According to revPBE, orthorhombic Sr<sub>2</sub>BiTaO<sub>6</sub> (space group Pmm2) (remark: without LO-TO splitting) has a highest phonon wavenumber at q = 0 (without LO–TO splitting) of 758 cm⁻¹.